Q: What does PET-OMat-S+D3(BJ) (machine-learned potential) give for lithium selenogallate [Ama2]?
A: The bulk modulus is 40 GPa.